Nb3W5 (Im-3m) by HSE03+SOC => V/N 16.4 Å³ per atom
A15 Ta3Au, -3% biaxial strain in the (111) plane by HSE06 hybrid DFT => mean density of states in a window of roughly ±0.2 eV centred on E_F 0.860 states/eV per atom
K2NiF4-type dicalcium germanate (I4/mmm), +1.5% biaxial strain in the (001) plane by TASK => electron band mass 0.49 mₑ
Ta7Co6 (R-3m), at 3 GPa by TM => mean density of states in a window of roughly ±0.4 eV centred on E_F 1.006 states/eV per atom
Sr6CTeCl6 (P4/mmm), on the lattice of Ca6CTeCl6 by DFT (PBEsol) => mean density of states in a window of roughly ±0.4 eV centred on E_F 0.275 states/eV per atom
SiAsS3 (C2/m) by r2SCAN+rVV10 => V/N 22.2 Å³ per atom
MgIrZn2O6 (R3) by DFT (PBEsol) => V/N 10.5 Å³ per atom
vanadium(IV) sulfide (VS2) (Fmm2) by r2SCAN+D3(BJ) => lattice parameter along the a axis 3.176 Å, unit-cell parameter b 12.15 Å, cell length c 5.475 Å, density 3.618 g/cm^3, average nearest-neighbor distance ⟨d_NN⟩ 2.350 Å
GdCu2 (Imma), +1.5% biaxial strain in the (001) plane by DFT (PBEsol) => mean density of states in a window of roughly ±0.2 eV centred on E_F 0.706 states/eV per atom, spin polarization near the Fermi level -11.16 %, largest local magnetic moment (spin contribution) 7.021 μ_B, energy difference ΔE with respect to the unstrained lattice 2.375 meV per atom, average of the two in-plane principal stresses (tension taken as positive) 1.521 GPa
Mn3P (Cmcm), -2.4% uniaxial strain along [010] by DFT (PBEsol) => mean density of states in a window of roughly ±0.2 eV centred on E_F 0.889 states/eV per atom, spin polarization near the Fermi level -20.44 %, largest local magnetic moment (spin contribution) 1.701 μ_B, energy difference ΔE with respect to the unstrained lattice 6.551 meV per atom, longitudinal stress in uniaxial tension (+) or compression (−) -7.781 GPa
Cs3KRb2O6 (Imm2) by r2SCAN meta-GGA (remark: doubtful: it includes the strain energy of another functional's geometry) => ΔH_f -1.16 eV per atom
Cu2CdSnSe3Te (Ama2) by PET-OMAD-S (machine-learned potential) => bulk elastic modulus 55 GPa